[rev-vdW-DF2] Mo(C6H6)(CO)3 adsorbed on Mo(110) precovered with 9.1 NH per nm², 1.75 nm² cell (remark: this method missed its lab check on clean surfaces; the layer rearranges into a lower form than its reference; it may split as it lands): weakening of adsorption relative to the clean surface (positive if weaker) = 1.53 eV
[RPBE//rev-vdW-DF2] CO₂ on O/Rh(211) at an O precoverage of 7.5 atoms/nm², 1.07 nm² cell (remark: the same calculation in rev-vdW-DF2 missed its lab check on clean surfaces; it binds differently on the clean surface): weakening of adsorption relative to the clean surface (positive if weaker) = -0.31 eV
[r2SCAN+rVV10//rev-vdW-DF2] N₂ adsorbed on the MeCp-precovered Ru(0001) surface (1.9 MeCp/nm²), 1.59 nm² cell (remark: the same calculation in rev-vdW-DF2 missed its lab check on clean surfaces; the clean surface's cell may differ in width): weakening of adsorption relative to the clean surface (positive if weaker) = -0.08 eV
[r2SCAN+rVV10//rev-vdW-DF2] RhCl(CO)₂ on the Al/Rh-terminated (110) surface of RhAl at an initial Cl coverage of 5.9 atoms nm⁻², 1.01 nm² cell (remark: the same calculation in rev-vdW-DF2 missed its lab check on clean surfaces; an adsorbed state may be short-lived; it may split as it lands): weakening of adsorption relative to the clean surface (positive if weaker) = 1.43 eV